Computed values

| crystal | symmetry | case | theory | remark | result |
|---|---|---|---|---|---|
| CsCl-type ScAg | - | - | PET-OMAD-S (machine-learned potential) | - | shear modulus (VRH average) 32.17 GPa; polycrystalline Young's modulus (Hill) 85.75 GPa; second-order elastic constant C11 107.4 GPa; second-order elastic constant C12 74.56 GPa; second-order elastic constant C44 50.31 GPa; Poisson's ratio (Hill) 0.333 |
| Si2 Ta2 Ti1 | P4/mbm, no. 127 | - | DFT-r2SCAN | - | phonon contribution to the basal-plane electrical resistivity at 300 K 29.54 μΩ-cm; c-axis resistivity due to electron-phonon scattering at 300 K 20.80 μΩ-cm; EPC constant λ 0.177; mean free path of electrons at 300 K 13.04 nm |
| Cr1 Hf6 In3 Nb2 | Cmmm, no. 65 | - | DFT-r2SCAN | - | mean density of states in a window of roughly ±0.4 eV centred on E_F 0.796 states/eV per atom; highest Gamma-point phonon wavenumber of the calculated cell 207.6 cm-1; formation energy referenced to the P4/mmm phases of Hf2CrIn and Hf2NbIn 15.21 meV atom⁻¹ |
| Ge3 Y1 | Cmcm, no. 63 | -1% [010] uniaxial strain | CHGNet 0.3.0 (machine-learned potential) | - | volume per atom 21.1 Å3/atom |
| Rh1 Sr2 Zn1 | Amm2, no. 38 | - | PET-MAD-S 1.6 (machine-learned potential) | - | compression modulus 33 GPa |
| Cd2 Fe3 Si1 | R-3m, no. 166 | - | SevenNet-0 (machine-learned potential) | - | volume per atom 14.5 Å3/atom |
| Cs2 S3 Se1 Sn2 Sr1 | Cm, no. 8 | - | DFT-PBEsol | - | electron band mass 0.37 m0 |
| InBi2AsTa4O16 | P1 | - | DFT-PBEsol | doubtful | electron band mass 2.29 m0 |
| Ga2 Sc1 Zn4 Zr1 | P-6m2, no. 187 | - | DFT-HSE06 | doubtful: it includes the strain energy of another functional's geometry | heat of formation -0.24 eV atom⁻¹ |
| C3 Si5 | Amm2, no. 38 | under an applied pressure of 12 GPa | TM | - | volume per atom 11.2 Å3/atom |
| hexagonal YSi2 | - | [0001]–[1-100] shear strain: +1.2% | SevenNet-0 (machine-learned potential) | - | frequency of the lowest Γ-point optical mode (negative values denote imaginary frequencies) -49.45 cm-1 |
| LiScPtSn | F-43m | +3% biaxial strain in the (001) plane | DFT (LDA) | - | volume per atom 16.7 Å3/atom |
| Al2 H2 Sr1 | P-3m1, no. 164 | - | DFT (LDA) | - | heat of formation -0.43 eV atom⁻¹ |
| B1 N1 | P-6m2, no. 187 | - | GFN1-xTB (tight binding) | - | relative energy E_rel (reference: P63/mmc structure) -0.13 meV atom⁻¹ |
| Ba2 Br5 | Ibam, no. 72 | - | r2SCAN+SOC | - | computed VBM–CBM gap 0.00 eV |
| MgZn4S3Te2 | Imm2 | - | DFT-PBEsol | - | harmonic average of the effective mass of holes over crystal directions 0.573 m0; shear modulus (VRH average) 24.33 GPa; polycrystalline Young's modulus (Hill) 64.38 GPa; Poisson's ratio (Hill) 0.323; longitudinal sound velocity v_l (polycrystalline) 4.518 km s⁻¹ |